First-principles data

crystal; case; functional; remark; result
the reaction RuCp2* → Ru(cyclo[CCHCHCHCH])(Cp)* + H* on Ru(0001) precovered with 7.5 CO per nm²; 1.59 nm² cell; harmonic transition-state theory on rev-vdW-DF2; "this method missed its lab check on clean surfaces' barriers; may be too fast, as any rise to the separated fragments isn't counted"; "log10(k_f/s⁻¹) at 200 °C 10.0; log10(k_f/s⁻¹) at 300 °C 10.6; log10(k_f/s⁻¹) at 400 °C 11.0"
the reaction IrCp(CO)2* → Ir(CO)2* + (Cp)* on Ir(211) precovered with 7.7 O per nm²; 1.82 nm² cell; harmonic transition-state theory on RPBE//rev-vdW-DF2; "an adsorbed state may be short-lived; the barrier may be too high, as the path starts above the reactants' lowest state; no saddle was found on the path; may be too fast, as any rise to the separated fragments isn't counted; the reactant is unbound in this method, so this means little"; "log10(k_f/s⁻¹) at 200 °C 9.8; log10(k_f/s⁻¹) at 300 °C 10.6; log10(k_f/s⁻¹) at 400 °C 11.1"
the reaction Rh(MeCp)(chd)* → Rh(chd)* + (MeCp)* on Rh(211) precovered with 7.9 NH per nm²; 1.78 nm² cell, chd: 1,3-cyclohexadiene; harmonic transition-state theory on RPBE//rev-vdW-DF2; "getting through the layer probably has a higher barrier; may be too fast, as any rise to the separated fragments isn't counted; the reactant is unbound in this method, so this means little"; "log10(k_f/s⁻¹) at 200 °C -12.0; log10(k_f/s⁻¹) at 300 °C -8.0; log10(k_f/s⁻¹) at 400 °C -5.2"
H elimination from adsorbed Si2H6 to adsorbed SiH3SiH2 on Si-terminated CoSi2(111) carrying 3.4 EtCp/nm²; 1.49 nm² cell; harmonic transition-state theory on RPBE//rev-vdW-DF2; "the layer has a lower arrangement that the search missed; the barrier may be too high, as the path starts above the reactants' lowest state; a lower path may have been missed; the reactant is unbound in this method, so this means little"; "log10(k_f/s⁻¹) at 200 °C -19.5; log10(k_f/s⁻¹) at 300 °C -14.1; log10(k_f/s⁻¹) at 400 °C -10.3"
elementary step HCOOH* → HCO* + OH* over Mo(110) in the presence of 10.7 preadsorbed CO species per nm²; 1.12 nm² cell; harmonic transition-state theory on optB88-vdW//rev-vdW-DF2; "the same calculation in rev-vdW-DF2 missed its lab check on clean surfaces' barriers; the barrier may be too high, as the path starts above the reactants' lowest state"; "log10(k_f/s⁻¹) at 200 °C 5.0; log10(k_f/s⁻¹) at 300 °C 6.4; log10(k_f/s⁻¹) at 400 °C 7.4; log10 k_b (s⁻¹ per site, unit coverages) at 300 °C -1.5"
the reaction CpH* → (Cp)* + H* on Al-terminated NiAl(100); -; harmonic transition-state theory on r2SCAN+rVV10//rev-vdW-DF2; the same calculation in rev-vdW-DF2 missed its lab check on barriers; "log10(k_f/s⁻¹) at 200 °C 2.9; log10(k_f/s⁻¹) at 300 °C 4.9; log10(k_f/s⁻¹) at 400 °C 6.3; log10 k_b (s⁻¹ per site, unit coverages) at 300 °C 1.3; log10 of the reactive uptake coefficient per gas-surface collision at T = 300 °C 0.0"